When CaScS2F (No. 129) (calculated at 600 K) is calculated with DFT-r2SCAN, the frequency below which heat is carried in 100 nm grains (50%) is 109 cm-1 and the frequency below which heat is carried in 100 nm grains (90%) is 245 cm-1.